Calculated properties

r²SCAN+rVV10 with HSE06 band edges gives SrTiO3(100) on top of LiZnP(110), fit 2 a valence band discontinuity ΔEv (positive if higher in SrTiO3) of -2.85 eV and a conduction band discontinuity ΔEc (positive if higher in SrTiO3) of -1.36 eV. r²SCAN+rVV10 with HSE06 band edges gives P63mc AlN(10-10) on Fm-3m PbSe(100) a valence band discontinuity ΔEv (positive if higher in AlN) of -2.18 eV and a conduction band discontinuity ΔEc (positive if higher in AlN) of 3.15 eV. r²SCAN+rVV10 with HSE06 band edges gives P63/mmc SrIn2P2(0001) on F-43m GaAs(111)B a valence band discontinuity ΔEv (positive if higher in SrIn2P2) of 0.312 eV and a conduction band discontinuity ΔEc (positive if higher in SrIn2P2) of 0.00865 eV. r²SCAN+rVV10 with HSE06 band edges predicts that AlP(110) on top of AlN(11-20) has a valence band discontinuity ΔEv (positive if higher in AlP) of 1.48 eV and a conduction band discontinuity ΔEc (positive if higher in AlP) of -1.90 eV. r²SCAN+rVV10 with HSE06 band edges predicts that I4/mcm KInTe2(211) on P42/mnm SnO2(101) has a valence band discontinuity ΔEv (positive if higher in KInTe2) of 2.45 eV and a conduction band discontinuity ΔEc (positive if higher in KInTe2) of 1.20 eV. r²SCAN+rVV10 with HSE06 band edges gives MgI2(0001) on top of Ge(111) a valence band discontinuity ΔEv (positive if higher in MgI2) of -2.10 eV and a conduction band discontinuity ΔEc (positive if higher in MgI2) of 1.36 eV. r²SCAN+rVV10 with HSE06 band edges predicts that Te(10-10) on top of orthorhombic BaTiO3(100) has a valence band discontinuity ΔEv (positive if higher in Te) of 1.34 eV and a conduction band discontinuity ΔEc (positive if higher in Te) of -1.77 eV. r²SCAN+rVV10 with HSE06 band edges predicts that Li3Sb(110) on top of GaAs(110) has a valence band discontinuity ΔEv (positive if higher in Li3Sb) of 0.195 eV and a conduction band discontinuity ΔEc (positive if higher in Li3Sb) of -0.0824 eV.